Task: estimate the TASK result for In_Si defect near the interface between amorphous SiO₂ and the amorphous InGaZnO₄ beneath it (interface 2, depth 0.3 Å into a-SiO₂, 4 oxygen neighbors) (remark: one site in one model; one charge is only metastable; the same calculation in HSE06 missed its lab check).
Answer: 0/-1 trap level above the valence band edge of amorphous InGaZnO₄ -0.13 eV